Calculations on a chlorine interstitial in trigonal Cu2Al3 (space group P-3m1) (having pushed one Cu off its site) with LAK + defect scattering theory (remark: not checked against measurements; less reliable, as a host atom has left its site) yield a residual resistivity in the dilute limit (averaged over directions) of 32.9 μΩ cm per at.%. Calculations on an added Ge atom in cubic CoSi2 (space group Fm-3m) (having taken the site of one Co, which it pushed off) with PBEsol + defect scattering theory (remark: not checked against measurements; less reliable, as a host atom has left its site; probably only metastable against splitting into two defects) yield a residual resistivity in the dilute limit of 16.2 μΩ cm per at.%.